At the HSE06 on r2SCAN geometries level, tellurium-doped R3m InGaZnO₄ with a dopant concentration of 1.4×10²¹ cm⁻³ (11.1% of the gallium sites) (periodically doped crystal, Ga and Zn segregated by layer, neutral dopants in a Cs configuration, cell held at the pristine r2SCAN size and shape, no spin-orbit interaction) (remark: not checked against measurements; another form is close in energy, and other methods may prefer it) shows a calculated mean energy of the lowest majority-spin impurity band in the gap above the valence band edge of 0.62 eV, a calculated bottom of the lowest-lying majority-spin impurity band within the bandgap, relative to the VBM of 0.36 eV, a calculated top of the lowest majority-spin impurity-derived gap band above Ev of 0.68 eV, an occupation of the lowest majority-spin impurity-derived band between the VBM and CBM of 100 %, a fraction on Te of the lowest majority-spin impurity band in the gap of 22 % and a Te-neighbor fraction of the lowest majority-spin IB in the gap of 55 %.

At the LAK on r2SCAN geometries level, an O atom (bonded to 2 In and 2 Zn; 2.65 Å from the defect) at an O vacancy (charge 0; the missing O was bonded to 3 In and 1 Zn; nearest metals In at 1.2 Å, In at 2.2 Å, In at 2.4 Å, Zn at 2.6 Å and In at 3.6 Å) in amorphous In-Zn mixed oxide with a molar In-to-Zn ratio of 2:1 (remark: such values missed their lab check; a learned potential made the glass; it may ionize in a larger cell) shows a ¹⁷O quadrupole coupling constant (C_Q) of 2.42 MHz.

At the r2SCAN+rVV10 level, the reaction SnH4(g) → SnH3* + H* (dissociative adsorption; SnH3 goes to the Ge rest atom and H to the Ge adatom) at an adatom and the nearest rest atom (bare Ge and bare Ge) on clean Ge(111)-2×2 adatom surface (A = 1.66 nm² per surface cell) shows a d(Sn–Ge) at the TS (bond formed) of 3.12 Å, a d(H–Ge) at the TS (bond formed) of 2.01 Å, a TS bond length of the Sn–H bond that is cleaved of 1.88 Å and a lower bound on the imaginary frequency of the transition state of 118 cm⁻¹.

At the DFT-LDA level, Al-doped rocksalt ZnO with Al on 8.33% of cation sites and charge-compensating cation vacancies on 4.17% (zero external stress, random alloy modelled by one Zn₄₂Al₄O₄₈ SQS) shows a lattice parameter a of 4.190 Å.

According to HSE06 hybrid DFT, the (Ca_Al–Ca_Al) defect complex in 2H-AlN (charge +1, spin 3/2, about C1 symmetry, nucleus: N with 3 Al at 1.90 to 1.95 Å and 1 Ca at 2.19 Å, 3.46 Å from the atom with the most spin) (remark: the ground state is unsure) has a principal component of A(¹⁴N) with the smallest absolute value of -3.68 MHz, a ¹⁴N principal hyperfine coupling constant (middle by magnitude) of -3.76 MHz, an A(¹⁴N) principal value (largest in magnitude) of 32.0 MHz and a core spin-polarisation contribution to the ¹⁴N Fermi contact term of -11.8 MHz.

At the rev-vdW-DF2//r2SCAN+rVV10 level, the reaction O-H* + SiMe4 → O-SiMe3* + CH4 (first ligand exchange) on amorphous SiO2 with 4.1 OH per nm² (1.45 nm² cell) (remark: not checked against measurements; one patch of a glass that a learned potential made; the reference surface relaxed to a lower form) shows an adsorption energy E_ads of the reactant (negative = exothermic) of -0.59 eV, an E(separated products) − E(separated reactants) of -1.47 eV, an energy of the separated products relative to the separated reactants for the best site identified of -1.52 eV, an energy of reaction with all products still adsorbed, relative to the isolated reactants of -1.70 eV and a desorption energy of the gas-phase product of 0.23 eV.

According to HSE06 hybrid DFT, F on O's site next to In on Hf's site in monoclinic HfO2 in P21/c (on the O site with 3 Hf neighbours at a mean 2.08 Å, net spin 1 μB at charge +1 and 0 μB at charge 0) (remark: such values missed their lab check) has an effective phonon energy at charge +1, +1/0 configuration coordinate of 26 meV, a relaxation energy in charge state 0, from the equilibrium geometry of charge state +1 of 1.25 eV, a Huang–Rhys factor in charge state 0, starting from the geometry of charge state +1 of 36, an effective phonon energy at charge 0, +1/0 configuration coordinate of 29 meV and an emission linewidth at 0 K for electron capture by the +1 charge state of 0.54 eV.

According to PBEsol ΔSCF on r2SCAN+rVV10 geometries, a surface O atom (bonded to Ga, and to Hf of the adsorbate; 0.6 Å below the adsorbate-free surface's top heavy atom) beside the adsorbed product of the step O-H* + O-Hf(NMe2)3* → (O)2Hf(NMe2)2* + HNMe2 (earlier: Hf(NMe2)4 binds at O-H and loses NMe2 as HNMe2) on amorphous InGaZnO₄ bearing 6.9 OH groups per square nanometer (adsorbed at a surface density of 0.86 × 10¹⁴ per cm²) (remark: its lab check passed, but had no case like this; one small patch, and a learned potential made the glass; the surface is metastable, as it has a lower form; the product may have lower forms) has a BE(O 1s) relative to E_vac of the surface prior to adsorption (single-line experimental calibration) of 534.44 eV and a XPS chemical shift of O 1s from the substrate component of -0.21 eV.

According to HSE06 ΔSCF on r2SCAN+rVV10 geometries, a C atom (in C5H4F3O2, which has no bond to the surface; bonded to H and 2 C) of reacted trifluoroacetylacetone (enol) (split into C5H4F3O2 (with no bond to the surface) and H (on N)) on Si₃N₄(0001) (β phase, NH₂: 6.0 nm⁻², NH: 6.0 nm⁻²) (adsorbed at a surface density of 0.67 × 10¹⁴ per cm²) (remark: not checked against measurements; other products may be lower) has a core-level C 1s binding-energy shift (relative to C bonded to H and 2 C in gaseous Htfac) of -2.89 eV.

According to harmonic transition-state theory on r2SCAN+rVV10//rev-vdW-DF2, the reaction Ir(CH2CH)(acac)* → Ir(acac)* + CH2CH* on Ir(100) (acac: acetylacetonate) (remark: the same calculation in rev-vdW-DF2 missed its lab check on barriers) has a lg(k_fwd/s⁻¹) at 200 °C of 6.4, a lg(k_fwd/s⁻¹) at 300 °C of 7.8, a lg(k_fwd/s⁻¹) at 400 °C of 8.8 and a log₁₀(k_−1/s⁻¹), reverse step, per site with θ = 1 for each reacting adsorbate, T = 300 °C of 4.2.

At the HSE06 hybrid DFT level, a Si atom (bonded to 4 Si at 2.33 to 2.34 Å; 2.6 Å from the defect's centre; 8.9 Å into the Si from the other interface) at interstitial H (charge -1; 9.0 Å into the Si from the interface) in a stack of (001)Si/SiO₂ structure at 1.5% equibiaxial compressive strain (remark: one small model of the interface) shows a Si IAO charge (ground state) of -0.02 e.

According to LAK on r2SCAN geometries, a Zn atom (bonded to 4 O; 2.50 Å from the defect) at an O vacancy (charge +2; the missing O was bonded to 2 In and 2 Zn; nearest metals Zn at 2.1 Å, Zn at 2.5 Å, In at 2.5 Å, Zn at 2.9 Å and In at 2.9 Å) in amorphous In-Zn mixed oxide with a molar In-to-Zn ratio of 1:3 (remark: such values missed their lab check; a learned potential made the glass; includes a lasting rearrangement of the glass) has a ⁶⁷Zn NMR quadrupolar coupling parameter C_Q of 38.8 MHz.

At the r2SCAN+rVV10//rev-vdW-DF2 level, the reaction Ti(N(CH3)2)2Cl2(g) + 4 SiH3N(CH3)2(g) → TiSi2(s) + 6 CH3NCH2(g) + 2 SiH3Cl(g) + 6 H2(g) (remark: this method missed its lab check, putting depositions too far uphill) shows a reaction energy without zero-point or thermal corrections of 9.60 eV, a ΔG_rxn (200 °C, each gas at 1 bar) of 2.87 eV, a ΔG_rxn (300 °C, each gas at 1 bar) of 1.72 eV and a ΔG_rxn (400 °C, each gas at 1 bar) of 0.55 eV.

According to PBEsol on r2SCAN geometries, Hf on Ru's site in RuTi in Pm-3m (rich limits set by the pure elements or spontaneous vacancies, ignoring other compounds) (remark: not checked against measurements; may not be converged with the cell's size) has a heat of solution of bulk hafnium at the Ru-rich limit of 2.63 eV and a heat of solution of bulk hafnium at the Ti-rich limit of 1.12 eV.

At the RPBE level, a single Mo adatom on Mo(110) with 25% of the surface-layer atoms replaced by Ir (remark: not checked against measurements; the added element's arrangement is assumed) shows an energy barrier for the exchange mechanism with a surface atom of 1.522 eV.

At the PBE0-D3(BJ)/SMD//B3LYP-D4 with no outer waters level, the aqueous conversion of [TiF(OH)2(H2O)3] (octahedral, doublet) to [TiF(OH)2(H2O)2] (trigonal bipyramidal, doublet) (balanced by liquid water) (remark: not checked against measurements) shows a ΔG° at 25 °C of -3.1 kJ mol⁻¹.

According to r2SCAN with HSE06 band edges, Ir_La in hexagonal La₂O₃ (remark: spin-orbit coupling matters here, and is left out; less sure for a partly filled d or f shell; r2SCAN misplaces the host's 4f levels; a charge may not be stable; the host's gap may be too narrow) has a (+3/+2) defect level above the top of the valence band of 1.63 eV, a (+3/+2) defect level below the bottom of the conduction band of 3.66 eV, a (+2/+1) defect level above the top of the valence band of 1.84 eV, a (+2/+1) defect level below the bottom of the conduction band of 3.44 eV, a (+1/0) defect level above the top of the valence band of 1.96 eV and a (+1/0) defect level below the bottom of the conduction band of 3.32 eV.

According to r2SCAN+rVV10, a shorted capacitor of tetragonal (P4mm) KNbO3 (001) between TiN(001) electrodes (17 cation planes thick, ending in KO, rock-salt TiN strained to fit the film, started as one domain, polarity named as it started) (remark: the same calculation in HSE06 missed its lab check; the electrode is strained by up to 6.0%; the film split into two opposed domains, so its polarization and field are only means; carriers spilled into the film in r2SCAN+rVV10, so barriers and fields reflect a pinned band edge, not the interface; rough, as the potential in the film isn't linear) has an n-type Schottky barrier with polarisation pointing away from the interface of -0.49 eV, a Schottky barrier for electrons ΦBn (P toward the contact) of -0.47 eV, a Φp (P pointing away from the interface) of 2.43 eV and a p-type Schottky barrier with polarisation pointing towards the interface of 2.41 eV.

According to LAK on r2SCAN geometries, an O atom (bonded to 2 In and 2 Zn; 3.68 Å from the defect) at interstitial H (charge -1; as a hydroxyl; nearest metals Zn at 2.2 Å, In at 2.4 Å, Zn at 2.4 Å, Zn at 2.7 Å and Zn at 3.0 Å) in In-Ga-Zn oxide (amorphous, 1:1:2 metal atomic ratio) (remark: such values missed their lab check; a learned potential made the glass; it may ionize in a larger cell; metals trap two of the electrons, and in HSE06 such forms are almost never as stable as charge +1) has a ¹⁷O quadrupole coupling constant (C_Q) of -3.57 MHz.

At the binary-encounter-Bethe (BEB) theory on G0W0 levels//ωB97X-D3(BJ) level, gaseous EtCOOH (name: propionic acid) (remark: not checked against measurements) shows a Maxwellian-averaged ionization rate coefficient at an electron temperature of 2 eV of 1.1e-16 m³/s, a Maxwellian-averaged ionization rate coefficient at an electron temperature of 3 eV of 1.2e-15 m³/s, a Maxwellian-averaged ionization rate coefficient at an electron temperature of 5 eV of 9.9e-15 m³/s and a Maxwellian-averaged ionization rate coefficient at an electron temperature of 10 eV of 6.2e-14 m³/s.

According to r2SCAN meta-GGA, the (Te_Si–As_Si) defect complex in c-Si (energetically preferred configuration in each charge state) has a charge-state +1 relaxation volume, Fermi level pinned to the valence band edge of 15.7 Å^3, a V_rel (q = +1, EF = CBM) of 12.8 Å^3, a dΔE_f/dε for (001) in-plane biaxial strain (positive in tension), q = +1, εF = 0 at the VBM of -120 meV/%, a strain derivative of the defect formation energy for uniaxial stress along [110] (tensile strain positive), charge state +1, EF at the VBM, minimum over defect orientations of -83 meV/% and a formation energy change per unit tensile strain under [110] uniaxial stress, highest value over orientations, q = +1, EF at the valence band maximum of -29 meV/%.

According to rev-vdW-DF2, an ordered monolayer of the sulfonic acid C12H26O3S (R-SO3H → RSO3* + H*, R = dodecyl, H* on a surface anion) on bare β-Ga₂O₃(010) (1-molecule cell, 1.46 molecules/nm²) (remark: this kind of calculation missed its lab check; such changes were mostly too negative) has a work function shift ΔΦ on coating (vacuum-level step, excluding band bending) of -0.66 eV.

According to LC-ωPBE-D3(BJ)/SMD//B3LYP-D4, the aqueous cleavage of the Si-O bond of Si(SiH3)3-OH (a cluster model of silicon) by acid hydrolysis with H3O⁺ (3 additional explicit H₂O, etchant at 1 mol L⁻¹, associative reaction path) (remark: this method missed its lab check; probably too high, as the hydronium must stay beside the bond) has a relative Gibbs energy of the pre-reactive complex (25 °C, separated reactants as zero) of 29.6 kJ mol⁻¹, a Gibbs free energy of the intermediate (adduct) relative to the separated reactants at 25 °C of 73.6 kJ mol⁻¹ and a ΔG of the product complex vs. separated reactants (25 °C) of 27.2 kJ mol⁻¹.

According to harmonic transition-state theory on RPBE//rev-vdW-DF2, H loss from SiHCl₃* to give SiCl₃* and H* on the Si-terminated (101̄2) facet of TaSi₂ already carrying 7.9 Br adatoms per nm² (in-plane cell area 1.53 nm²) (remark: the layer has a lower arrangement that the search missed; the barrier may be too high, as the path starts above the reactants' lowest state; the surface itself rearranges; the layer rearranges into a higher form than its reference, and a lower one may exist; may include a further rebuilding of the surface; may be too fast, as any rise to the separated fragments isn't counted) has a log10(reaction probability per collision from the gas) at 300 °C, site blocking by the layer ignored of -30.4.

At the r2SCAN ΔSCF on r2SCAN+rVV10 geometries level, an O atom (bonded to H and C, and to Zr of the surface; donating an H bond to O) of intact adsorbed EtCOOH on bare m-ZrO₂(1̄11) surface (adsorbed at a surface density of 0.75 × 10¹⁴ per cm²) (remark: its lab check passed, but had no case like this; at best metastable, as a reacted form is lower; a bond of the surface opens) shows a BE(O 1s) relative to E_vac of the surface prior to adsorption (single-line experimental calibration) of 537.56 eV, a XPS chemical shift of O 1s from the substrate component of 2.41 eV, an initial-state O 1s chemical shift referenced to the substrate signal of 1.24 eV and an O 1s core-level shift from the substrate line (final-state part only) of 1.17 eV.

According to r2SCAN on HSE06 geometries, the (Hᵢ–Li_Ga) defect complex in wurtzite GaN in P6₃mc, hexagonal (charge +1, spin 1, about Cs symmetry, nucleus: H with 1 N at 1.02 Å, part of the defect, 2.79 Å from the atom with the most spin) has a ¹H isotropic hyperfine coupling constant of 0.32 MHz, an axial component b of the ¹H hyperfine tensor (with A∥ = a + 2b) of 1.15 MHz and a N↑ − N↓ in the atom's Voronoi cell of 0.002 electrons.

According to HSE06 on r2SCAN geometries, an O atom (bonded to 3 Ga; 3.67 Å from the defect) at an O vacancy (charge +2; the missing O was bonded to 3 Ga; nearest metals Ga at 1.7 Å, Ga at 1.9 Å, Ga at 2.5 Å, Ga at 3.3 Å and Zn at 3.3 Å) in amorphous Ga-Zn mixed oxide with a molar Ga-to-Zn ratio of 2:1 (remark: such values missed their lab check; a learned potential made the glass; includes a lasting rearrangement of the glass) has a ¹⁷O quadrupole coupling constant (C_Q) of 3.94 MHz.

At the rev-vdW-DF2//r2SCAN+rVV10 level, the reaction O(g) → O(surface) on (100) face of cubic TaN carrying 20.8 adsorbed oxygen atoms per nm², with no adsorbates beforehand (surface area of 0.77 nm² per cell) (remark: not checked against measurements; a rebuilt layer, which a real surface needn't reach; r2SCAN+rVV10's magnetism here may be an artefact; the slab may be too thin; the starting surface has a lower form) shows an integral reaction energy at this coverage, averaged from zero coverage of -7.19 eV.

At the r2SCAN meta-GGA level, the (Hᵢ–Sr_La) defect complex in rhombohedral LaAlO₃ (charge 0, C1 symmetry, local vibrational mode: the 2nd highest of 3, a bend or wag of H across its bond to O) shows a proportion of the vibrational mode's kinetic energy localised on the hydrogen of the defect of 0.97 and a tilt of the defect H atom's oscillation direction away from the c-axis of 47 degrees.

At the r2SCAN meta-GGA level, Si on Hf's site next to a vacancy of O in HfZrO4 in Pc (on the O site with 2 Hf + 2 Zr neighbours at a mean 2.19 Å, net spin 1 μB at charge +1 and 0 μB at charge 0, in a metastable form at charge 0) (remark: one charge is never the lowest (negative U); the host also self-traps holes; such values missed their lab check) shows an emission bandwidth at 0 K for hole capture by a center of charge 0 of 0.48 eV.

According to optB88-vdW//rev-vdW-DF2, the reaction NH₃* + Cl* → NH₂* + HCl* on Ru(0001) precovered with 5.9 Cl per nm² (in-plane cell area 1.02 nm²) (remark: the same calculation in rev-vdW-DF2 missed its lab check on clean surfaces' barriers) has a transition-state energy relative to the separately adsorbed reactants of 2.07 eV and a reverse activation barrier from the separately adsorbed products of 0.58 eV.

According to LAK on r2SCAN geometries, an O atom (bonded to 1 In and 3 Ga; to 1 In and 2 Ga without the defect; 3.92 Å from the defect) at an O vacancy (charge +2; the missing O was bonded to 3 Ga; nearest metals Ga at 1.9 Å, Ga at 2.2 Å, Ga at 2.8 Å, Ga at 3.0 Å and Ga at 3.3 Å) in amorphous In-Ga mixed oxide with a molar In-to-Ga ratio of 1:5 (remark: such values missed their lab check; a learned potential made the glass; includes a lasting rearrangement of the glass) has a ¹⁷O quadrupole coupling constant (C_Q) of -2.03 MHz.